Simulation summary

formula	space group	theory	energy of formation [eV/atom]	experimental value
Rh2Ir2Pt4P3	I41md	DFT (r2SCAN)	-0.50	-
tetragonal calcium tungstate	-	DFT (r2SCAN)	-2.88	formation enthalpy -1645.2 kJ/mol (scheelite, 298.15 K)
La₃BC₂O	Cmcm, orthorhombic	DFT (r2SCAN)	-1.16	-
Al₃Ga₅PdO₁₄	P1, triclinic	DFT (r2SCAN)	-2.24	-
ordered In₁.₅Al₀.₅O₃	Cm, monoclinic	DFT (r2SCAN)	-2.09	-
ZnCu₁₆NiGe₆	Pm, monoclinic	hybrid DFT (HSE06)	-0.05	-
nickel ferrite	Imma, orthorhombic	DFT (r2SCAN)	-1.56	NiFe2O4 (Fd-3m): formation enthalpy -1084 kJ/mol (298 K)
AgCu₂Sc₂	I4/mmm, tetragonal	DFT (r2SCAN)	-0.23	-
KB9As2P8	C222	DFT (r2SCAN)	-0.43	-
Mg₁₇Rb₂Te₁₈	P4̄m2, tetragonal	r2SCAN+rVV10	-1.04	-
Cu2MnGeSe4	Pmn21	hybrid DFT (HSE06)	-0.54	-
Ga2Ge2O7	C2/m	DFT-PBEsol	-1.75	-
Zr₅RbON₅	P2₁/m, monoclinic	DFT (r2SCAN)	-1.94	-
SbO₂(OH)·H₂O	Pc, monoclinic	r2SCAN+rVV10	-1.26	-
Bi₂Pd₁₅Sr₃	P4/mmm, tetragonal	DFT (r2SCAN)	-0.32	-
Zn₂LiBS₄	Pmc2₁, orthorhombic	hybrid DFT (HSE06)	-0.92	-